Simulation summary

chlorine-passivated silicon (001) 2×1 surface with one buried C atom just under the reaction site, reaction H2(g) + Cl* → H* + HCl(g) (exchange with a surface group; the two bonds swap partners) at a surface Si atom, in-plane supercell area 2.36 nm²; r²SCAN+rVV10; d(H-Si) of the new bond, product 1.48 angstrom
one Ru atom on substrate-free monolayer 1H-WS<sub>2</sub> with an isolated O_S point defect in the top S sublayer, where the adatom comes to rest from above, 2D periodic sheet model with 81 atoms; r²SCAN+rVV10; ε<sub>HOMO</sub> relative to E<sub>vac</sub> on the atom's side -4.95 eV; LUMO energy referenced to vacuum at the atom-bearing face -4.09 eV